DFT results

crystal  symmetry  method  remark  energy of mixing from CoCu2Al2 and CoAg2Al2 in the I4/mmm structure [meV/atom]
Co2CuAg3Al4  Amm2  r²SCAN  doubtful: the cell and its end members may not have kept one structure  13.54